Computed values

Crystal & Space group & Functional & Result \\
\hline
orthorhombic Ge4La2MnNi & Amm2 & r²SCAN & electrons per atom (filled shells, Ni 3d) 8.9; band centre from the Fermi level (filled shells, Ni 3d) -2.14 eV; electrons per atom (filled shells, Ge 4s) 1.4; band centre from the Fermi level (filled shells, Ge 4s) -8.87 eV; electrons per atom (filled shells, Ge 4p) 2.9; band centre from the Fermi level (filled shells, Ge 4p) -3.04 eV \\
La2Ni4AlSn3 & P-4m2 & r²SCAN & electrons per atom (filled shells, Al 3p) 2.2; band centre from the Fermi level (filled shells, Al 3p) -2.86 eV; electrons per atom (filled shells, Sn 5s) 1.4; band centre from the Fermi level (filled shells, Sn 5s) -7.75 eV; electrons per atom (filled shells, Sn 5p) 3.0; band centre from the Fermi level (filled shells, Sn 5p) -2.82 eV \\
orthorhombic C3OsSc3 & Cmcm & r²SCAN & electrons per atom (filled shells, Sc 3d) 1.8; band centre from the Fermi level (filled shells, Sc 3d) -2.67 eV; electrons per atom (filled shells, Os 5d) 6.5; band centre from the Fermi level (filled shells, Os 5d) -4.21 eV; electrons per atom (filled shells, C 2p) 3.4; band centre from the Fermi level (filled shells, C 2p) -3.39 eV \\
Rb3Pr2PmO6 & C2/m & r²SCAN & electrons per atom (filled shells, O 2p) 5.0; band centre from the valence band top (filled shells, O 2p) -0.85 eV \\
orthorhombic Bi2In2Sc5 & Cmce & r²SCAN+rVV10 & electrons per atom (filled shells, Sc 3d) 1.8; band centre from the Fermi level (filled shells, Sc 3d) -1.76 eV; electrons per atom (filled shells, In 5s) 1.2; band centre from the Fermi level (filled shells, In 5s) -6.06 eV; electrons per atom (filled shells, In 5p) 2.8; band centre from the Fermi level (filled shells, In 5p) -2.09 eV \\
tetragonal B7Mg3O13S & I-4c2 & r²SCAN & electrons per atom (filled shells, B 2p) 1.1; band centre from the valence band top (filled shells, B 2p) -5.94 eV; electrons per atom (filled shells, O 2p) 5.0; band centre from the valence band top (filled shells, O 2p) -3.70 eV; electrons per atom (filled shells, S 3p) 4.8; band centre from the valence band top (filled shells, S 3p) -0.94 eV \\
Ca4Cu3Ga & Pmm2 & r²SCAN & electrons per atom (filled shells, Cu 3d) 9.8; band centre from the Fermi level (filled shells, Cu 3d) -3.05 eV; electrons per atom (filled shells, Ga 4s) 1.7; band centre from the Fermi level (filled shells, Ga 4s) -6.09 eV; electrons per atom (filled shells, Ga 4p) 3.2; band centre from the Fermi level (filled shells, Ga 4p) -1.78 eV \\
tetragonal Cu2MnS4Ti & I-42m & r²SCAN & electrons per atom (filled shells, Cu 3d) 9.7; band centre from the valence band top (filled shells, Cu 3d) -1.77 eV; electrons per atom (filled shells, Mn 3d) 5.3; band centre from the valence band top (filled shells, Mn 3d) -2.96 eV; electrons per atom (filled shells, Ti 3d) 2.6; band centre from the valence band top (filled shells, Ti 3d) -2.68 eV \\